{"compound": "individual cobalt adatom on a two-monolayer pseudomorphic silver film on Ru(0001)", "method": "r²SCAN+rVV10", "remark": "this method missed its lab check on metal adatoms; a lower site may have been missed; the added element's arrangement is assumed; one such structure, met by chance", "E_ads relative to the isolated atom, incorporated or surface-restructured configuration [eV]": -3.328}
{"compound": "wurtzite ZnO", "space_group": "P63mc", "system": "In on Zn's site next to a vacancy of O, net spin 1 μB at charge +2 and 0 μB at charge +1", "method": "DD-r²SCAN", "remark": "one charge is never the lowest (negative U); the pair isn't bound at some charges; such values missed their lab check", "vertical PL energy, conduction band electron captured by the defect at q = +2 [eV]": 1.29, "vertical absorption energy for exciting an electron from the defect at charge +1 to the conduction band [eV]": 3.24, "vertical PL energy, valence band hole captured by the defect at q = +1 [eV]": 0.11, "vertical absorption energy for exciting a valence band electron to the defect at charge +2 [eV]": 2.06}
{"compound": "zircon-type HfSiO₄", "system": "Ti at the Hf position neighboring B at the Si position, global-minimum configuration found for each charge state", "method": "HSE06", "remark": "not checked against measurements", "lowest principal value of the defect elastic dipole, q = -1, Fermi energy at the valence-band maximum (expansion positive) [eV]": -16.5, "elastic dipole P_mid (intermediate eigenvalue, positive for outward expansion of the crystal), charge -1, EF = VBM [eV]": -16.2, "maximum principal elastic dipole, charge -1, EF − E_VBM = 0 (positive for expansion) [eV]": -16.1}
{"compound": "the aqueous cleavage of the Hf-O bond of HfF3-OSi(OH)3 (a cluster model of a silicate of Hf) by H2O2 (keeping its O-O bond)", "system": "3 further explicit waters, etchant at 1 mol/L, a path on which the metal first binds the new group", "method": "PBE0-D3(BJ)/SMD//B3LYP-D4", "remark": "this method missed its lab check; the change with temperature is unreliable; B3LYP-D4 and ωB97M-V disagree, so the saddle may be misplaced; the metal has fewer neighbors than in many solids, so may react far more easily than its film; the metal may hold too few waters; ωB97M-V's barriers on metals are below measured ones; forms with a further bridge, which can be much lower, were left out", "log10(k_Eyring/s⁻¹) per bond at 80 °C with 1 mol/L etchant": 5.8}